Compound, Space group, System, Functional, Remark, Formation enthalpy [eV]
Cd1 Mg2 S6 Zn3, "Cm, #8", "neutral Zn vacancy defect (VZn) (site 1 of 3), 48-atom simulation cell, with respect to the elemental phases", BEEF-vdW, doubtful: it includes the strain energy of another functional's geometry, 4.41
B2 Ba3 Rh7, "C2/m, #12", "neutral Rh vacancy defect (VRh) (6-fold site), 36-atom simulation cell, with respect to the elemental phases", PBEsol, -, 1.28
Al2 C3 V5, "R-3m, #166", "neutral Al vacancy defect (Va(Al)), 40-atom simulation cell, with respect to the elemental phases", PBEsol, -, 3.08
Ge3 Pb1, "P-4m2, #115", "neutral Ge antisite on the Pb site (GePb), supercell size: 32 atoms, chemical potential limit: Ge-rich", PBEsol, -, 0.15
Ni6BSi2, P31m, "neutral Ni vacancy (13-fold site), 27-atom cell, from the pure elements", r2SCAN, -, 1.03
Ag2 La5 Sb1, "I4/mcm, #140", "neutral La vacancy defect (VLa) (12-fold site), 32-atom simulation cell, with respect to the elemental phases", r2SCAN+SOC, doubtful: it includes the strain energy of another functional's geometry, 1.27
Al1 B2 P3, "Pmm2, #25", "neutral Al vacancy defect (VAl), 48-atom simulation cell, with respect to the elemental phases", PET-OMAD-S (machine-learned potential), -, 1.88
Cu5 Pt3, "Cmmm, #65", "neutral Cu antisite on the Pt site (CuPt) (next to 8 Cu and 4 Pt), supercell size: 32 atoms, chemical potential limit: Pt-rich", HSE06, doubtful: it includes the strain energy of another functional's geometry, 0.13
Ba1 Ga1 Zn3, "I4mm, #107", "neutral Zn interstitial (Zn(i)), 25-atom simulation cell, with respect to the elemental phases", r2SCAN, -, 0.91
Hf1 Pt1 Sc1, "Pnma, #62", "neutral Pt vacancy defect (VPt), 24-atom simulation cell, with respect to the elemental phases", r2SCAN, -, 4.60
Ag1 Au1 Ti4, "P4/mmm, #123", "neutral Ti vacancy defect (VTi) (next to 4 Au and 8 Ti), 24-atom simulation cell, with respect to the elemental phases", PET-OMat-S (machine-learned potential), -, 2.73
Cl3 Ge1 K1, "P-1, #2", "neutral Cl vacancy defect (VCl) (2-fold site), 30-atom simulation cell, with respect to the elemental phases", HSE06, -, 2.90
S4 Te2 Zr3, "P3m1, #156", "neutral Zr vacancy defect (VZr) (site 2 of 3), 36-atom simulation cell, with respect to the elemental phases", TM, doubtful: it includes the strain energy of another functional's geometry, 4.86
MgSn3Zn2O6, Pmm2, "neutral Sn interstitial, 24-atom cell, from the pure elements", PET-MAD-S 1.6+D3(BJ) (machine-learned potential), -, 3.20
Al3 Ga1 Ge2 W3, "C2, #5", "neutral Al vacancy defect (VAl) (next to 3 Ga, 2 Ge and 5 W), 27-atom simulation cell, with respect to the elemental phases", r2SCAN+D3(BJ)+SOC, doubtful: it includes the strain energy of another functional's geometry, 3.07
As4 Te3, "C2/m, #12", "neutral As vacancy defect (VAs) (site 3 of 4), supercell size: 42 atoms, chemical potential limit: As-rich", r2SCAN+D3(BJ), doubtful: it includes the strain energy of another functional's geometry, 1.71
Al5 As2 Sb3, "Cm, #8", "neutral Al vacancy defect (VAl) (site 5 of 5), 70-atom simulation cell, with respect to the elemental phases", r2SCAN+D3(BJ), doubtful: it includes the strain energy of another functional's geometry, 3.43
Cu6 In1 Zn6, "C2/m, #12", "neutral Zn vacancy defect (VZn) (site 3 of 3), 26-atom simulation cell, with respect to the elemental phases", MS-B86bl, doubtful: it includes the strain energy of another functional's geometry, 1.01
Cl1 Cs1 F2, "Pnnm, #58", "neutral F vacancy defect (VF), 32-atom simulation cell, with respect to the elemental phases", PBEsol, -, 2.43
Au3 Ga4 Mg1 Sr2, "P-4m2, #115", "neutral Mg interstitial (Mg(i)), 30-atom simulation cell, with respect to the elemental phases", HSE06, doubtful: it includes the strain energy of another functional's geometry, 2.04
C3 N2 Zr6, "C2/m, #12", "neutral C vacancy defect (VC) (site 1 of 2), 33-atom simulation cell, with respect to the elemental phases", HSE06, doubtful: it includes the strain energy of another functional's geometry, 2.89
VMoIr6, P-6m2, "neutral Ir vacancy (site 2 of 2), 24-atom cell, from the pure elements", r2SCAN+SOC, doubtful: it includes the strain energy of another functional's geometry, 2.66
Mg6 Sr1 Zn4, "P-6m2, #187", "neutral Zn vacancy defect (VZn) (9-fold site), 33-atom simulation cell, with respect to the elemental phases", PET-OMAD-S (machine-learned potential), -, 0.61
Ag1 Hf1 Pt6, "P4/mmm, #123", "neutral Pt antisite on the Ag site (PtAg), 32-atom simulation cell, with respect to the elemental phases", PBEsol, -, 0.03